Calculated properties

orthorhombic BaYFeO$_4$ (#62); r2SCAN+U; elastic tensor component C$_{44}$ 59.8 GPa; elastic tensor component C$_{55}$ 64.3 GPa; elastic tensor component C$_{66}$ 60.5 GPa